Within r2SCAN shifted to the HSE06 gap, cubic K<sub>6</sub>O(SO<sub>4</sub>)<sub>2</sub> (space group #225) is found to have an onset of direct absorption at 10 per μm of 4.54 eV, a direct absorption at 589 nm of 0.00 per μm and an efficiency of an ideal solar cell 0.5 μm thick by direct absorption of 0.2 %.

cubic Sr<sub>2</sub>YSbO<sub>6</sub> (space group #225) was studied in r2SCAN shifted to the HSE06 gap, where its onset of direct absorption at 10 per μm equals 6.89 eV, its direct absorption at 589 nm equals 0.00 per μm and its efficiency of an ideal solar cell 0.5 μm thick by direct absorption equals 0.0 %.

Within r2SCAN+rVV10 shifted to the HSE06 gap, cubic Rb<sub>2</sub>AgGdCl<sub>6</sub> (space group #225) is found to have an onset of direct absorption at 10 per μm of 6.47 eV, a direct absorption at 589 nm of 0.00 per μm and an efficiency of an ideal solar cell 0.5 μm thick by direct absorption of 0.0 %.

Tl4SrU3O12 (space group Im-3m) was studied in r2SCAN shifted to the HSE06 gap with spin–orbit coupling, where its onset of direct absorption at 10 per μm equals 3.88 eV, its direct absorption at 589 nm equals 0.00 per μm and its efficiency of an ideal solar cell 0.5 μm thick by direct absorption equals 2.1 %.

cubic K<sub>3</sub>BiS<sub>3</sub> (space group #198) was studied in r2SCAN shifted to the HSE06 gap with spin–orbit coupling, where its onset of direct absorption at 10 per μm equals 3.10 eV, its direct absorption at 589 nm equals 0.00 per μm and its efficiency of an ideal solar cell 0.5 μm thick by direct absorption equals 4.1 %.

BaNdFe2O5 (space group P4/mmm) was studied in r2SCAN+U shifted to the HSE06 gap, where its onset of direct absorption at 10 per μm equals 1.62 eV.

Within r2SCAN shifted to the HSE06 gap, Fr2ScInF6 (space group Fm-3m) is found to have an onset of direct absorption at 10 per μm of 5.29 eV, a direct absorption at 589 nm of 0.00 per μm and an efficiency of an ideal solar cell 0.5 μm thick by direct absorption of 0.0 %.

Within r2SCAN shifted to the HSE06 gap, cubic Si<sub>3</sub>N<sub>4</sub> is found to have an onset of direct absorption at 10 per μm of 7.27 eV, a direct absorption at 589 nm of 0.00 per μm and an efficiency of an ideal solar cell 0.5 μm thick by direct absorption of 0.0 %.

cubic Rb<sub>2</sub>HgNiF<sub>6</sub> (space group #225) was studied in r2SCAN+U shifted to the HSE06 gap, where its onset of direct absorption at 10 per μm equals 5.24 eV, its direct absorption at 589 nm equals 0.00 per μm and its efficiency of an ideal solar cell 0.5 μm thick by direct absorption equals 0.0 %.

cubic Ba<sub>2</sub>LuNpO<sub>6</sub> (space group #225) was studied in r2SCAN shifted to the HSE06 gap, where its onset of direct absorption at 10 per μm equals 5.28 eV, its direct absorption at 589 nm equals 0.00 per μm and its efficiency of an ideal solar cell 0.5 μm thick by direct absorption equals 1.2 %.

cubic Sr<sub>2</sub>HfSnO<sub>6</sub> (space group #225) was studied in r2SCAN shifted to the HSE06 gap, where its onset of direct absorption at 10 per μm equals 6.86 eV, its direct absorption at 589 nm equals 0.00 per μm and its efficiency of an ideal solar cell 0.5 μm thick by direct absorption equals 0.0 %.

Within r2SCAN+U+rVV10 shifted to the HSE06 gap, cubic Cs<sub>2</sub>LiMoBr<sub>6</sub> (space group #225) is found to have an onset of direct absorption at 10 per μm of 3.97 eV, a direct absorption at 589 nm of 0.00 per μm and an efficiency of an ideal solar cell 0.5 μm thick by direct absorption of 1.1 %.

cubic Tl<sub>2</sub>MgMnF<sub>6</sub> (space group #225) was studied in r2SCAN+U shifted to the HSE06 gap, where its onset of direct absorption at 10 per μm equals 5.79 eV, its direct absorption at 589 nm equals 0.00 per μm and its efficiency of an ideal solar cell 0.5 μm thick by direct absorption equals 0.0 %.

Within r2SCAN shifted to the HSE06 gap, Na4Ga3Ge3O12Cl (space group P-43n) is found to have an onset of direct absorption at 10 per μm of 6.04 eV, a direct absorption at 589 nm of 0.00 per μm and an efficiency of an ideal solar cell 0.5 μm thick by direct absorption of 0.0 %.

Within r2SCAN shifted to the HSE06 gap, Rb2LiIrF6 (space group Fm-3m) is found to have an onset of direct absorption at 10 per μm of 8.53 eV, a direct absorption at 589 nm of 0.00 per μm and an efficiency of an ideal solar cell 0.5 μm thick by direct absorption of 0.0 %.

Within r2SCAN shifted to the HSE06 gap, cubic Ca<sub>4</sub>Mg<sub>4</sub>Ru<sub>3</sub>H<sub>22</sub> (space group #215) is found to have an onset of direct absorption at 10 per μm of 5.18 eV, a direct absorption at 589 nm of 0.00 per μm and an efficiency of an ideal solar cell 0.5 μm thick by direct absorption of 0.0 %.

Rb2HfTeO6 (space group Fm-3m) was studied in r2SCAN shifted to the HSE06 gap, where its onset of direct absorption at 10 per μm equals 5.25 eV, its direct absorption at 589 nm equals 0.00 per μm and its efficiency of an ideal solar cell 0.5 μm thick by direct absorption equals 0.0 %.

Within r2SCAN shifted to the HSE06 gap with spin–orbit coupling, cubic FrZnF<sub>3</sub> (space group #221) is found to have an onset of direct absorption at 10 per μm of 7.46 eV, a direct absorption at 589 nm of 0.00 per μm and an efficiency of an ideal solar cell 0.5 μm thick by direct absorption of 0.0 %.

Within r2SCAN+rVV10 shifted to the HSE06 gap, tetragonal SrSbS<sub>2</sub>F (space group #129) is found to have an onset of direct absorption at 10 per μm of 0.89 eV and an efficiency of an ideal solar cell 0.5 μm thick by direct absorption of 13.1 %.

Within r2SCAN shifted to the HSE06 gap with spin–orbit coupling, Cs4CaU3O12 (space group Im-3m) is found to have an onset of direct absorption at 10 per μm of 3.90 eV, a direct absorption at 589 nm of 0.00 per μm and an efficiency of an ideal solar cell 0.5 μm thick by direct absorption of 2.0 %.

cubic CsBaRhF<sub>6</sub> (space group #216) was studied in r2SCAN shifted to the HSE06 gap, where its onset of direct absorption at 10 per μm equals 7.85 eV, its direct absorption at 589 nm equals 0.00 per μm and its efficiency of an ideal solar cell 0.5 μm thick by direct absorption equals 0.0 %.

cubic GaF<sub>3</sub> (space group #204) was studied in r2SCAN shifted to the HSE06 gap, where its onset of direct absorption at 10 per μm equals 8.41 eV, its direct absorption at 589 nm equals 0.00 per μm and its efficiency of an ideal solar cell 0.5 μm thick by direct absorption equals 0.0 %.

Within r2SCAN shifted to the HSE06 gap, cubic IrF<sub>3</sub> (space group #227) is found to have an onset of direct absorption at 10 per μm of 4.19 eV, a direct absorption at 589 nm of 0.00 per μm and an efficiency of an ideal solar cell 0.5 μm thick by direct absorption of 0.9 %.

Within r2SCAN shifted to the HSE06 gap, cubic In<sub>2</sub>GeF<sub>6</sub> (space group #225) is found to have an onset of direct absorption at 10 per μm of 4.69 eV, a direct absorption at 589 nm of 0.00 per μm and an efficiency of an ideal solar cell 0.5 μm thick by direct absorption of 0.0 %.

Within r2SCAN shifted to the HSE06 gap, Rb2YNpO6 (space group Fm-3m) is found to have an onset of direct absorption at 10 per μm of 3.94 eV, a direct absorption at 589 nm of 0.00 per μm and an efficiency of an ideal solar cell 0.5 μm thick by direct absorption of 0.7 %.

cubic Cs<sub>2</sub>TlIrCl<sub>6</sub> (space group #225) was studied in r2SCAN shifted to the HSE06 gap with spin–orbit coupling, where its onset of direct absorption at 10 per μm equals 4.06 eV, its direct absorption at 589 nm equals 0.00 per μm and its efficiency of an ideal solar cell 0.5 μm thick by direct absorption equals 3.0 %.

Within r2SCAN+U+rVV10 shifted to the HSE06 gap, monoclinic LiTi<sub>2</sub>Cl<sub>6</sub> (space group #12) is found to have an onset of direct absorption at 10 per μm of 1.22 eV.

Within r2SCAN+U shifted to the HSE06 gap, cubic HfVF<sub>6</sub> (space group #225) is found to have an onset of direct absorption at 10 per μm of 4.28 eV, a direct absorption at 589 nm of 0.00 per μm and an efficiency of an ideal solar cell 0.5 μm thick by direct absorption of 0.0 %.

Cs2PbCdF6 (space group Fm-3m) was studied in r2SCAN shifted to the HSE06 gap with spin–orbit coupling, where its onset of direct absorption at 10 per μm equals 5.61 eV, its direct absorption at 589 nm equals 0.00 per μm and its efficiency of an ideal solar cell 0.5 μm thick by direct absorption equals 0.0 %.

Within r2SCAN shifted to the HSE06 gap, cubic Rb<sub>2</sub>CaPbF<sub>6</sub> (space group #225) is found to have an onset of direct absorption at 10 per μm of 6.38 eV, a direct absorption at 589 nm of 0.00 per μm and an efficiency of an ideal solar cell 0.5 μm thick by direct absorption of 0.0 %.

Within r2SCAN shifted to the HSE06 gap, Ho2Sn2O7 (space group Fd-3m) is found to have an onset of direct absorption at 10 per μm of 5.75 eV, a direct absorption at 589 nm of 0.00 per μm and an efficiency of an ideal solar cell 0.5 μm thick by direct absorption of 0.0 %.

cubic K<sub>2</sub>PtH<sub>6</sub> (space group #225) was studied in r2SCAN shifted to the HSE06 gap, where its onset of direct absorption at 10 per μm equals 5.31 eV, its direct absorption at 589 nm equals 0.00 per μm and its efficiency of an ideal solar cell 0.5 μm thick by direct absorption equals 0.0 %.